r²SCAN+D3(BJ) gives trigonal Al4 Ga4 Se7 Te1 (space group P3m1, no. 156) a m_e* of 0.58 m₀.
r2SCAN gives Y2Bi4O9 (space group C2/m) a m_e* of 1.11 m₀.
r²SCAN+D3(BJ) gives monoclinic C₂₈H₂₂O₂S₄ (space group P2₁/c, no. 14) a m_e* of 2.88 m₀.
mTASK gives GaBNAs (space group Cmm2) a m_e* of 0.29 m₀.
HISS predicts that trigonal C1 Ge1 (space group P3m1, no. 156) has a m_e* of 0.45 m₀.
r2SCAN predicts that BaBiCuTe3 (space group Cmcm) has a m_e* of 0.18 m₀.
LDA predicts that orthorhombic Ag2 Ge1 S2 Te1 (space group Cmc2₁, no. 36) has a m_e* of 0.06 m₀.
r2SCAN gives In2Si2O7 (space group C2/m) (-1.6% uniaxial strain along [001]) a m_e* of 0.38 m₀.
r²SCAN+rVV10 gives rhombohedral Al3 In4 P6 Sb1 (space group R3m, no. 160) a m_e* of 0.13 m₀.
HSE06 gives tetragonal O4 Pb2 Ti1 (space group I4/mmm, no. 139) (same cell size and shape as Ca₂TiO₄) (remark: doubtful) a m_e* of 0.64 m₀.
HSE06 predicts that Li2MgSnTe4 (space group I-4) (remark: doubtful) has a m_e* of 0.46 m₀.
HSE06 predicts that tetragonal As3 Be4 Cs1 (space group P4/mmm, no. 123) (under uniaxial strain of -1.5% in the [001] direction) has a m_e* of 0.34 m₀.
optB88-vdW predicts that monoclinic Li4 Sc3 Te8 Y1 (space group C2/m, no. 12) has a m_e* of 0.41 m₀.
r2SCAN predicts that rhombohedral Cs1 Gd4 Rb3 Te8 (space group R3̄m, no. 166) has a m_e* of 0.49 m₀.
PBEsol gives orthorhombic Cd4 O1 S3 (space group Pmn2₁, no. 31) (under uniaxial strain of -1.5% in the [100] direction) a m_e* of 0.09 m₀.
r2SCAN predicts that orthorhombic ordered Mg₀.₄Zn₀.₆O (space group Imm2, no. 44) (-1.5% (001) biaxial strain) has a m_e* of 0.28 m₀.
WC gives tetragonal Cu2 Hg1 S4 Ti1 (space group I4̄2m, no. 121) a m_e* of 0.67 m₀.
PBEsol predicts that Ag2AlGaSe4 (space group I-4) (+1.6% biaxial strain in the (001) plane, other dimensions held) has a m_e* of 0.08 m₀.
LDA+U gives trigonal Ca2 Cd1 O2 S2 Zn1 (space group P3m1, no. 156) a m_e* of 0.32 m₀.
HSE06+D3(BJ) gives triclinic C₁₂H₁₄Cl₄N₄O₂Pt (space group P1̄, no. 2) (at 3 GPa) a m_e* of 2.83 m₀.
MVS gives monoclinic F1 Ga1 N1 (space group C2/m, no. 12) a m_e* of 0.84 m₀.
r²SCAN-L gives Cs2KYBr6 (space group Fm-3m) (+3.6% biaxial strain in the (001) plane) (remark: doubtful: the result may have an error that comes from the set-up or the analysis) a m_e* of 0.97 m₀.
LDA predicts that hexagonal Na1 Nb1 S2 (space group P6̄m2, no. 187) (-1% (0001) biaxial strain) has a m_e* of 0.49 m₀.
r²SCAN+rVV10 predicts that orthorhombic F1 I3 Si1 (space group Pnma, no. 62) (at 4.5 GPa) (remark: doubtful) has a m_e* of 0.70 m₀.
HSE06 predicts that BaSr2AlO4F (space group I4/mcm) (-2.4% biaxial strain in the (110) plane, other dimensions held) has a m_e* of 1.09 m₀.
PBEsol predicts that hexagonal Ba1 Ca1 H1 N1 (space group P6₃mc, no. 186) (under uniaxial strain of +1.2% in the [0001] direction) (remark: doubtful) has a m_e* of 3.22 m₀.
rev-vdW-DF2 predicts that S (space group P21/c) (-2.4% uniaxial strain along [001]) has a m_e* of 0.77 m₀.
PBEsol predicts that orthorhombic Mg1 Pb1 Se2 (space group Pmc2₁, no. 26) (same cell size and shape as PbCdSe₂) has a m_e* of 0.55 m₀.
r2SCAN predicts that monoclinic Al2 As6 Ga1 In3 (space group Cm, no. 8) (+1.2% (001) biaxial strain) has a m_e* of 0.06 m₀.
PBEsol predicts that rhombohedral Co2 Hf1 Ni1 O6 (space group R3, no. 146) (+1.6% (0001) biaxial strain) has a m_e* of 2.42 m₀.
AM05 gives LiNbO3-type MgTiO₃ (+2% biaxial (0001) strain at constant perpendicular cell length) (remark: doubtful) a m_e* of 1.98 m₀.
r²SCAN+D3(BJ) gives monoclinic C2 N2 O6 S2 (space group C2/c, no. 15) (at 4.5 GPa) a m_e* of 2.86 m₀.